When SiI₂OC(CH₃)(CHC(CH₃)(O)) adsorbed on Co/Si-terminated CoSi(100) is calculated with rev-vdW-DF2 (remark: an adsorbate has partly split; some starts fell apart, so it may be short-lived), the Bader charge on the adsorbate (net) is -0.86 e, the work function change upon adsorption at one adsorbate per 1.56 nm² is -0.12 eV and the highest harmonic wavenumber of the adsorbate is 3076 cm^-1.
When the negative-ion formation pathway Co(NO) + e⁻ → NO⁻ + Co in the gas phase is calculated with PBE0-D3(BJ)//ωB97X-D3(BJ) (remark: not checked against measurements; the double hybrid and the other functionals disagree; a ground state's spin is unsure; lacks the spin-orbit correction), the thermochemical threshold E_th(0 K) is 1.11 eV.
We ran hybrid DFT (HSE06) on diffusion of interstitial aluminum in diamond cubic elemental silicon (path: the lowest for long-range travel, charge +1) (remark: a rival form or path lies close; the same calculation in r2SCAN missed its lab check) and found that its lowest principal value of the elastic dipole difference, saddle point minus orientation-averaged ground state (positive = expansive) is -2.9 eV, its second-largest eigenvalue of the migration dipole tensor P_sad − ⟨P_gs⟩, ground state averaged over its orientations, positive sign for dilation is -1.7 eV and its largest principal value of the saddle-point elastic dipole tensor relative to the orientationally averaged ground-state dipole tensor (positive for lattice expansion) is 7.5 eV.
We ran ωB97M-V//ωB97X-D3(BJ) on the gas-phase dissociative ionization e⁻ + Mo(acac) → Mo + acac⁺ (rearranged) + 2 e⁻ (acac: acetylacetonato) (remark: not checked against measurements; a ground state's spin is unsure) and found that its thermochemical threshold E_th(0 K) is 11.42 eV.
We ran DFT (r2SCAN) on Mn substituting for Ga at the Ga core of a 30° Shockley partial in gallium monoarsenide (space group F4̄3m, no. 216) (Burgers vector 1/6⟨112⟩, line along ⟨110⟩, glide plane (111), core structure: glide set, with its core atoms paired along the line, one defect per 16.0 Å of line) (remark: this method missed its lab check in Si; includes the potential of a charged line, which depends on the cell) and found that its binding energy to the dislocation (positive = attractive) at a Fermi level 0.18 eV above the VBM is 0.64 eV and its binding energy to the dislocation (positive = attractive) at a Fermi level 0.88 eV above the VBM is 0.17 eV.
When an O vacancy occupied by two H in amorphous In-Ga-Zn oxide with In:Ga:Zn = 1:3:2 (mean over sites) is calculated with HISS (remark: a learned potential made the glass; not checked against measurements), the ΔE_fill per H from H₂ gas, empty vacancy q = 0, filled vacancy q = 0, E_F at CBM (negative = energetically favourable) is 0.18 eV and the ΔE_fill per H from H₂ gas, empty vacancy q = +2, filled vacancy q = 0, E_F at CBM (negative = energetically favourable) is -0.48 eV.
We ran DFT (LDA) on rutile TiO2 with 1 Al for Ti and 1 Ta for Ti in 8 formula units (lowest arrangement found, (110) film clamped to the lattice of IrO2, space group Cm, the ideal rutile cell's axes a ≤ b) (remark: the same calculation in PBEsol on the r2SCAN+rVV10 structure missed its lab check; for one orientation of the dopants) and found that its aa component of the electronic dielectric tensor is 6.68, its electronic dielectric constant ε_∞ along b is 6.68 and its optical permittivity ε_∞ along c is 7.20.
We ran DFT-PBEsol on the band of the antisymmetric deformation of CH3 bonded to C (2 modes per cell) at the reacting site after the step O-H* + Si(nPr)Cl3 → O-Si(nPr)Cl2* + HCl on amorphous SiO2 with 4.1 OH per nm² (1.5 nm² cell) (remark: such values missed their lab check in r2SCAN+rVV10; one small patch, and a learned potential made the glass; the product may have lower forms) and found that its intensity-weighted harmonic frequency ΣI_iω_i/ΣI_i is 1425 cm^-1.
We ran HSE06 ΔSCF on r2SCAN+rVV10 geometries on a surface F atom (bonded to 3 Hf; 1.4 Å below the surface's top heavy atom; one of 3 alike) of fluorinated monoclinic HfO₂(1̄11) surface (18.3 F/nm²) (remark: its lab check passed, but had no case like this; the surface is metastable, as it has a lower form) and found that its F 1s XPS binding energy on the vacuum scale with single-line experimental calibration is 693.93 eV.
We ran r2SCAN+rVV10 on polar orthorhombic (Pca21) HfO2 with Ca on 3.12% of the cation sites and compensating vacancies on 1.56% of the O sites ((111) film at +3% biaxial strain, one quasi-random Hf31CaO63 cell, single domain, axis 1 the long one and 3 along the polarization as counted from fluorite) (remark: not checked against measurements) and found that its elastic constant C11 is 232 GPa, its elastic constant C22 is 370 GPa, its elastic constant C33 is 374 GPa, its elastic constant C23 is 108 GPa, its elastic constant C13 is 55 GPa and its elastic constant C12 is 86 GPa.
When substitutional silicon on the hafnium site in hafnium zirconate (space group Pc, no. 7) (polar orthorhombic phase, Hf and Zr in alternate (001) planes, charge +1, spin 1/2, about C1 symmetry, nucleus: Hf with 7 O at 2.04 to 2.22 Å, 2.04 Å from the atom with the most spin) is calculated with r2SCAN on HSE06 geometries (remark: the isotropic part lacks core polarization), the isotropic component of the ¹⁷⁷Hf hyperfine tensor is -25.8 MHz and the ¹⁷⁷Hf anisotropic hyperfine parameter b (A∥ = a + 2b) is 0.58 MHz.
When interstitial aluminum in Al₄Ca (space group I4/mmm, no. 139) (in an open site, not as a dumbbell, lowest such form found) is calculated with r2SCAN + dilute-defect thermodynamics (remark: not checked against measurements), the effective defect formation energy E_f,eff from the local Arrhenius slope of concentration at 300 °C, stoichiometric compound is 2.06 eV, the effective formation energy at 300 °C with 0.2 at.% excess Al is 1.87 eV and the effective formation energy at 300 °C with 0.2 at.% excess Ca is 2.63 eV.
When a pair made of a gallium vacancy and substitutional magnesium on the gallium site in wurtzite gallium mononitride (space group P6₃mc, no. 186) (charge -1, spin 3/2, about C1 symmetry, nucleus: N with 2 Ga at 1.89 Å and 1 Mg at 2.01 Å, with the most spin) is calculated with hybrid DFT (HSE06), the ¹⁴N principal hyperfine coupling constant (smallest in magnitude) is -1.49 MHz, the ¹⁴N principal hyperfine coupling constant (middle by magnitude) is -1.54 MHz, the largest-magnitude principal value of the ¹⁴N hyperfine tensor is 36.1 MHz and the core-polarization correction to the ¹⁴N Fermi-contact hyperfine coupling is -12.8 MHz.
We ran ωB97X-D3(BJ) (ωB97X-V for some structures) on the gas-phase reaction Ru(C6H6) + Si(NH2)4 → RuH(NHSi(NH2)3)(C6H6) (second reactant: a molecular model of an amino group; surface modeled: silicon nitride) (remark: the new group bends back onto the metal, which a surface may not allow) and found that its ΔS of reaction at 1 bar and 298 K is -180.3 J/(mol K) and its vibrational zero-point term in Δ_rH is 5.3 kJ/mol.
We ran RPBE//rev-vdW-DF2 on cyclic C(CH₂CH₃)(O)CHCHCHCH adsorbed on the Rh(211) surface (remark: the same calculation in rev-vdW-DF2 missed its lab check) and found that its formation energy relative to CH₄(g), H₂O(g) and H₂(g) is 8.30 eV.
We ran optB88-vdW//rev-vdW-DF2 on the reaction Mo((CH3)3CN)2(N(CH3)2)2* + H* → Mo((CH3)3CN)2(N(CH3)2)* + HN(CH3)2* on Si-terminated tetragonal MoSi2(112) (remark: the same calculation in rev-vdW-DF2 missed its lab check; the barrier may be far too high, as the path may not begin at the reactant's lowest pose) and found that its activation energy E_a (reference: reactants adsorbed separately) is 1.68 eV.
When loss of one Cl atom from adsorbed SiH₂Cl₂ to the surface, forming SiH₂Cl* and Cl*, on Si-terminated NiSi₂(111) is calculated with r2SCAN+rVV10//rev-vdW-DF2 (remark: the same calculation in rev-vdW-DF2 missed its lab check), the intrinsic activation energy of the surface step, from the adsorbed reactant is 0.68 eV and the transition-state level on the energy profile, with the gas-phase reactant as zero is 0.31 eV.
When an O atom (bonded to 1 In, 1 Ga and 2 Zn; 2.88 Å from the defect) at interstitial H (charge -1; as a hydroxyl; nearest metals Zn at 2.3 Å, In at 2.6 Å, Zn at 2.9 Å, In at 2.9 Å and Ga at 2.9 Å) in InGaZnO₄ in a low-density amorphous state at 5.53 g/cm³ is calculated with HSE06 on r2SCAN geometries (remark: such values missed their lab check; a learned potential made the glass; metals trap two of the electrons, and in HSE06 such forms are almost never as stable as charge +1; the sign means little, as η is near 1), the oxygen-17 quadrupolar coupling C_Q is 4.22 MHz.
When the reaction Al(CH₃)₃* + RhCl(PF₃)₂* → Al(CH₃)₃Cl* + Rh(PF₃)₂* on the Al/Rh-terminated RhAl(110) surface is calculated with rev-vdW-DF2 (remark: this method missed its lab check; only an estimate, as no saddle converged), the activation energy E_a (reference: reactants adsorbed separately) is 0.13 eV.
When a substitutional Mo atom occupying the Nb site at the (112̄0) wall between 180° domains in R3c LiNbO₃ (the Y wall, charge +1, defect at (0.5, 0.5, 0.5) of the non-polar parent's rhombohedral cell, one defect per 82 Å² of wall) is calculated with r2SCAN on r2SCAN+rVV10 geometries (remark: not checked against measurements), the activation energy for motion of an equal area of pristine domain wall is 0.214 eV.
When gaseous Ru(CO)3(NCMe) (name: (acetonitrile)tricarbonylruthenium) is calculated with ωB97X-D3(BJ), the ∠(C–Ru–N)_max is 173 degrees.
We ran r2SCAN-D4//ωB97X-D3(BJ) on gaseous WCp2⁺ (quartet, cation of: bis(cyclopentadienyl)tungsten) (remark: the doublet is spin-contaminated, so the true gap may differ much) and found that its change in electronic energy from quartet to doublet is 0.46 eV.
We ran B2GP-PLYP-D3(BJ)//ωB97X-D3(BJ) on the gas-phase dissociative electron attachment e⁻ + Hf(EtCp)(NMe2)2 → Hf(NMe2)2 + EtCp⁻ (remark: not checked against measurements) and found that its thermochemical threshold E_th(0 K) is 2.60 eV.
When the reaction WO2Cl2(g) + 5/3 Si3H8(g) → WSi2(s) + SiCl2(g) + 2 SiO(g) + 20/3 H2(g) is calculated with optB88-vdW//rev-vdW-DF2 (remark: this method missed its lab check, putting depositions too far uphill), the ΔE_elec of reaction is 2.10 eV, the Δ_rG at 200 °C, p_i = 1 bar for every gas is -1.99 eV, the Δ_rG at 300 °C, p_i = 1 bar for every gas is -2.76 eV and the Δ_rG at 400 °C, p_i = 1 bar for every gas is -3.53 eV.